Within HSE, an O vacancy with one H 2.7 Å away (charge 0; as H on metal; the missing O was bonded to 3 In; the metals nearest to the vacant site are In at 1.7 Å, Zn at 2.4 Å, In at 2.5 Å, Zn at 2.5 Å and Zn at 3.2 Å) in amorphous In-Zn oxide (In:Zn = 2:1) (remark: not checked against measurements; a learned potential made the glass; the structure isn't a minimum in HSE06; it may ionize in a larger cell) is found to have an energy relative to the mean of the two neighbouring charge states (positive if this form is never stable) of 1.16 eV.